Simulation summary

monoclinic ScGaO3 [C2/m, #12] by GGA-PBEsol => volume 12 Å³ per atom
monoclinic Tl5Hg2Te5 [C2/m, #12] by r2SCAN+rVV10 => spin polarisation of the current, negative for the minority spin 0.00 %, root-mean-square Fermi velocity 5.40 10⁵ m/s, lowest plasma frequency of any direction 2.06 eV, resistivity times mean free path 55.2 10⁻¹⁶ Ω m², resistivity times mean free path, along the best axis 44.8 10⁻¹⁶ Ω m², resistivity times mean free path, along the worst axis 62.7 10⁻¹⁶ Ω m²
monoclinic FeIn3Ti2O10 [P21, #4] by Meep, on r2SCAN+U with the gap of HSE06 => wire-grid extinction ratio at 248 nm 25.1 dB, wire-grid transmittance at 248 nm 46 %
triclinic V4O7 [P-1, #2] by r²SCAN => net moment 0.5 μB per atom